Simulation summary

Compound	Symmetry	Theory	Remark	Result
C9H16O5S	P21, no. 4	r2SCAN+rVV10	-	mean Bader basin volume (C) 7.0 Å³; mean Bader basin volume (H) 5.7 Å³; mean Bader basin volume (O) 14.0 Å³; mean Bader basin volume (S) 29.5 Å³
BiPr2N	P4/nmm, no. 129	r2SCAN+rVV10	-	mean Bader basin volume (Pr) 21.5 Å³; mean Bader basin volume (Bi) 47.9 Å³; mean Bader basin volume (N) 15.6 Å³
Ra4CaCu2O9C	Amm2, no. 38	r2SCAN+U	Its Cu is formally divalent, but has no moment here. Opposed spins weren't tried, and may lie lower and have a far wider gap, so this state and its values may be false	mean Bader basin volume (Ra) 27.6 Å³; mean Bader basin volume (Ca) 10.8 Å³; mean Bader basin volume (Cu) 15.5 Å³; mean Bader basin volume (C) 3.5 Å³; mean Bader basin volume (O) 14.5 Å³
Ca2Au5Ge2	P4/mmm	r²SCAN	-	mean Bader basin volume (Ca) 13.4 Å³; mean Bader basin volume (Au) 23.7 Å³; mean Bader basin volume (Ge) 18.7 Å³
Zn2Ca2BaGe2	R-3m, no. 166	r²SCAN	-	mean Bader basin volume (Ba) 30.2 Å³; mean Bader basin volume (Ca) 15.2 Å³; mean Bader basin volume (Zn) 24.2 Å³; mean Bader basin volume (Ge) 33.0 Å³
Zr8NS2	C2/m, no. 12	r²SCAN	-	mean Bader basin volume (Zr) 19.3 Å³; mean Bader basin volume (N) 12.7 Å³; mean Bader basin volume (S) 20.3 Å³
AgAuF7	Pnma	r²SCAN	-	mean Bader basin volume (Ag) 14.4 Å³; mean Bader basin volume (Au) 11.5 Å³; mean Bader basin volume (F) 15.1 Å³
Pt5PdLa8	I-4, no. 82	r²SCAN	-	mean Bader basin volume (La) 23.4 Å³; mean Bader basin volume (Pd) 31.3 Å³; mean Bader basin volume (Pt) 33.1 Å³
AgFr2F4	Cmce, no. 64	r²SCAN	-	mean Bader basin volume (Fr) 39.3 Å³; mean Bader basin volume (Ag) 14.9 Å³; mean Bader basin volume (F) 15.4 Å³
Sr3PtZn	P21/m	r²SCAN	-	mean Bader basin volume (Sr) 27.2 Å³; mean Bader basin volume (Pt) 46.2 Å³; mean Bader basin volume (Zn) 43.5 Å³
Sn5InCo3	P6/mmm, no. 191	r²SCAN	-	mean Bader basin volume (Co) 13.1 Å³; mean Bader basin volume (In) 26.6 Å³; mean Bader basin volume (Sn) 23.8 Å³
Nd4Ge3S12	R3c, no. 161	r²SCAN	-	mean Bader basin volume (Nd) 19.1 Å³; mean Bader basin volume (Ge) 12.2 Å³; mean Bader basin volume (S) 26.9 Å³
Ba2Mg4Ge3Si	P-4m2	r²SCAN	-	mean Bader basin volume (Ba) 28.0 Å³; mean Bader basin volume (Mg) 7.5 Å³; mean Bader basin volume (Ge) 41.8 Å³; mean Bader basin volume (Si) 34.7 Å³
ZrAgRbBr6	P-31c, no. 163	r2SCAN+rVV10	-	mean Bader basin volume (Rb) 29.5 Å³; mean Bader basin volume (Ag) 20.4 Å³; mean Bader basin volume (Zr) 12.8 Å³; mean Bader basin volume (Br) 40.5 Å³
orthorhombic RuSrO3	-	r²SCAN	-	mean Bader basin volume (Sr) 15.2 Å³; mean Bader basin volume (Ru) 10.4 Å³; mean Bader basin volume (O) 11.7 Å³
Ni6MgSi4	P-6m2, no. 187	r²SCAN	-	mean Bader basin volume (Mg) 5.6 Å³; mean Bader basin volume (Ni) 12.5 Å³; mean Bader basin volume (Si) 12.9 Å³